formula & system & method & remark & Ec − ε(1-/1+) [eV] \\
\hline
O-site F dopant in a-InGaZnO4 & on the O site with neighbors In (2.06 Å), Zn (2.16 Å), In (2.21 Å) and In (2.24 Å) in the pristine host & r2SCAN & a learned potential made the glass; not checked against measurements; one site in one model; in a larger cell the conduction band may take its electrons; includes a lasting rearrangement of the glass & -1.54 \\